Calculated properties

Within PBEsol + non-self-consistent spin-orbit coupling on rescaled r2SCAN geometries, Ta (tantalum) (space group Im-3m, #229) (remark: not checked against measurements) is found to have a bulk ballistic conductance per area at 300 K (along [100]) of 1.86 ×10¹⁵ S/m².

RhNbP (space group Pnma, #62) (structure optimized with r2SCAN, axes chosen so that c > a > b) was studied in LAK, where its mean Fermi velocity equals 3.14 ×10⁵ m/s.

A Ga atom (bonded to 4 O; 3.02 Å from the defect) at interstitial H (charge -1; as H on metal; nearest metals Ga at 1.6 Å, In at 1.9 Å, Ga at 2.7 Å, In at 2.9 Å and Ga at 3.0 Å) in amorphous oxide of In and Ga in the atomic ratio 1:1 was studied in r2SCAN (remark: not checked against measurements; a learned potential made the glass; usually not the lowest form at this charge; without the cell's charged background, about 0.2 eV higher per unit of positive charge; with the core hole its sign may differ), where its initial-state Ga 1s binding-energy shift (relative to its element's mean in the defect-free film) equals 0.02 eV and its initial-state Ga 1s binding-energy shift (relative to the same atom without the defect) equals 0.05 eV.

Within optB88-vdW//rev-vdW-DF2, the reaction CHNH2* → NH2* + CH* on Si-terminated PtSi(011) (axes b < a < c) (remark: the same calculation in rev-vdW-DF2 missed its lab check) is found to have an activation barrier from the adsorbed reactant of 1.21 eV.

Within r2SCAN+rVV10, the reaction O-H* + Mo(NtBu)2(NMe2)2 → O-Mo(NtBu)2(NMe2)* + HNMe2 (Mo(NtBu)2(NMe2)2 = bis(tert-butylimido)bis(dimethylamido)molybdenum) at a full inhibitor layer of acetylacetone (enol) (bound by Hacac + OH* → C5H7O2* + H2O; 3.6 per nm²), less one molecule per cell, on amorphous Al2O3 with 7.2×10¹⁴ OH/cm² (A = 1.11 nm² per cell) (remark: one patch of a glass that a learned potential made; the slab has a lower form) is found to have a reacting H-N distance at the transition state of 1.20 Å, a reacting Mo-O distance at the transition state of 2.31 Å, a reacting O-H distance at the transition state of 1.30 Å and a reacting Mo-N distance at the transition state of 2.15 Å.

A surface O atom (bonded to Si, and to Si of the adsorbate; 0.4 Å below the adsorbate-free surface's top heavy atom) beside the adsorbed product of the step O-H* + SiH2I2 → O-SiH2I* + HI on amorphous SiO2 with 4.1 OH per nm² (coverage 0.69 per nm²) was studied in r2SCAN+rVV10 (remark: one small patch, and a learned potential made the glass; the surface is metastable, as it has a lower form; the product may have lower forms), where its bond length O-Si equals 1.61 Å and its bond length O-Si (to the adsorbate) equals 1.62 Å.

Within rev-vdW-DF2//r2SCAN+rVV10, (benzene)(1,3-cyclohexadiene)ruthenium adsorbed on a full inhibitor layer of acetylacetone (enol) (bound by Hacac → C5H7O2* + ½ H2; 3.4 per nm²), less one molecule per cell, on bare TiN(100) surface (A = 1.78 nm² per cell) (remark: not checked against measurements; its electronic state is in doubt) is found to have a molecular adsorption energy (negative if bound) of -0.52 eV.

Within r2SCAN, Co substituting for C in Ti3SiC2 (titanium silicon carbide) (space group P6_3/mmc, #194) is found to have a Bader charge of Co of -1.16 e, a magnetic moment of Co of 0.0 μB, a relaxation volume of 10.9 Å³, a shortest Co-Ti distance of 2.12 Å and a shortest Co-Si distance of 2.55 Å.